Calculations on B substituting for In (BIn) in bixbyite indium oxide (C2-symmetric In site, charge +2, B relaxed off the site, no free-carrier scattering, 1e20 defects/cm³) with PBEsol (partly with r2SCAN force constants) + T-matrix and Boltzmann transport (remark: the same calculation in r2SCAN missed its lab check on dopants that give free carriers; the defect's scattering is probably a little low) yield a phononic thermal conductivity kph at 200 K of 13.6 W/m·K, a phononic thermal conductivity kph at 400 K of 7.21 W/m·K and a phononic thermal conductivity kph at 600 K of 5.16 W/m·K.